Crystal & Case & Functional & Remark & Energy of the reaction-path end point relative to the neutral dangling bond and HCl at infinite separation [eV] \\
\hline
Ge dangling-bond centre with two Ge and one Si neighbours near the interface of SiO$_2$ and relaxed Si$_{0.25}$Ge$_{0.75}$(001) & 0.5 Å into the Si0.25Ge0.75 from interface 2, total charge 0, reaction: Ge• + HCl → Ge-Cl + H & DFT-HSE06 & one path at one site in one model; the released atom ends up bonded, not free; an end point may not be fully relaxed; not checked against measurements & 0.01 \\